1. CuBe2CrO4 (P-3m1), temperature: 300: Boltzmann equation in r2SCAN+U (remark: without scattering by spins) average κ$_{lat}$ (r2SCAN+U, 300 K) 79.7 W/m-K, r2SCAN+U BTE phonon thermal conductivity κ$_{ph}$ in the direction of poorest heat conduction at 300 K 51.49 W/m-K, lattice thermal conductivity anisotropy κ$_{max}$/κ$_{min}$ at 300 K (r2SCAN+U, BTE) 1.82